{"compound": "Ca4GeAs", "space_group": "P4/mmm", "method": "r²SCAN", "density of states at the Fermi level [per eV per atom]": 0.43}